Computed values

According to RPBE, a Si DB with three O nearest neighbours near the interface of SiO<sub>2</sub>/4H-SiC, polar faces (4.6 Å into the amorphous SiO2 from interface 1, the Si face, (0001), of 4H-SiC against SiO2, total charge 0, reaction: Si-F + H2O → Si-OH + HF) (remark: one path at one site in one model; not checked against measurements) has a reaction energy of 0.20 eV.

According to DFT (r2SCAN), intact Zn–O bond near the amorphous HfO<sub>2</sub>/amorphous InGaZn<sub>4</sub>O<sub>7</sub> interface (0.2 Å into the amorphous HfO2 from interface 1, total charge 0, reaction: among the atoms of Zn-O + H2O, a step that breaks O-Hf and O-H and forms Ga-O, Zn-O, Zn-O, O-Hf and O-H) (remark: one path at one site in one model; the products have a lower arrangement; not checked against measurements) has a reaction energy of 0.53 eV.

According to DFT (r2SCAN), an O vacancy close to the interface of a HfO<sub>2</sub>/SiO<sub>2</sub> gate stack on Si<sub>0.75</sub>Ge<sub>0.25</sub>(001) biaxially strained to match Si (2.6 Å into the amorphous SiO2 from interface 1, the upper (001) face of Si0.75Ge0.25 against SiO2, total charge 0, reaction: among the atoms of Si-Si + H2, a step that breaks H-H and forms Hf-O, Si-H and Si-H) (remark: one path at one site in one model; the reactants have a lower arrangement; not checked against measurements) has a reaction energy of -2.37 eV.

According to HISS, a Ga dangling bond (backed by three N) near the interface of SiO2 on the polar faces of GaN (0.7 Å into the GaN from interface 1, the Ga face, (0001), of GaN against SiO2, total charge 0, reaction: among the atoms of Ga• + HF, a step that breaks N-Ga, Ga-F and O-H and forms Ga-H, Ga-F and Ga-O) (remark: one path at one site in one model; not checked against measurements) has a reaction energy of 1.28 eV.